[DFT (r2SCAN)] amorphous InGaZnO4, Zn atom (with a share of the trapped electrons; neighbours O at 2.05, 2.07 and 2.09 Å; nearest metal Ga at 2.49 Å; 3.54 Å from the defect) at an O vacancy (charge 0; the missing O was bonded to 2 Ga and 1 Zn; nearest metals Ga at 2.3 Å, Zn at 2.7 Å, Ga at 3.1 Å, Ga at 3.2 Å and Zn at 3.5 Å) (remark: not checked against measurements; a learned potential made the glass; includes a lasting rearrangement of the glass; with the core hole its sign may differ): initial-state Zn 1s core-level shift (CLS) from the mean Zn binding energy in the defect-free film = 0.65 eV, Zn 1s binding energy shift in the initial-state approximation, relative to the same atom without the defect = 0.30 eV